formula, case, functional, zero-point correction to the adsorption energy before reaction [eV], zero-point correction to the reaction energy (from the separated reactants to the separated products) [eV]
"NH2/H-terminated Si(100)-(2×1), one of each per dimer, with all NH2 groups on the same side of the dimer row", "reaction N-H* + SiH2Cl2 → N-SiH2Cl* + HCl (first ligand exchange), 1.18 nm² cell", r²SCAN+rVV10, 0.02, -0.11